{"formula": "single Cs atom on suspended single-layer InSe with one V_Se in the top face", "case": "where it lands from above, in a periodic sheet of 63 atoms", "xc": "r2SCAN+rVV10", "highest occupied level relative to vacuum on the atom side [eV]": -3.91, "E_LUMO − E_vac (atom side) [eV]": -3.42}
{"formula": "one Cd adatom on free-standing monolayer h-BN with a Stone-Wales defect", "case": "where it lands from above, in a periodic sheet of 72 atoms", "xc": "r2SCAN+rVV10", "remark": "the atom heals the defect", "highest occupied level relative to vacuum on the atom side [eV]": -5.70, "E_LUMO − E_vac (atom side) [eV]": -1.12}
{"formula": "Re single atom + V_Te(top) + V_Te(bottom), same column, in free-standing 1H-MoTe2 monolayer", "case": "where it lands, in a periodic sheet of 61 atoms", "xc": "r2SCAN+rVV10", "highest occupied level relative to vacuum on the atom side [eV]": -4.76, "E_LUMO − E_vac (atom side) [eV]": -4.20}